First-principles data

1. γ-H₂Mg, started as Pbcn: LDA (VWN) (remark: doubtful: it includes the strain energy of another functional's geometry) E − E_rutile -2.58 meV/atom